Within r2SCAN, RbNbO3 (R3m) (no spin) is found to have a D_calc of 5.48 g/cm^3 and an E_coh of 5.82 eV/atom.
In the lab, GeAs2Te4 (trigonal, R-3m) shows a density of 6.26 g/cm³ (X-ray density). rhombohedral GeAs₂Te₄ (R3̄m, #166) (ISPIN = 1) was studied in r2SCAN+rVV10, where its D_calc equals 6.22 g/cm^3 and its E_coh equals 2.88 eV/atom.